We ran GGA-PBE on TiNbCl6 in Fm-3m (at 2 GPa) and found that its density of states within about 0.2 eV of the Fermi energy is 0.629 states/eV per atom.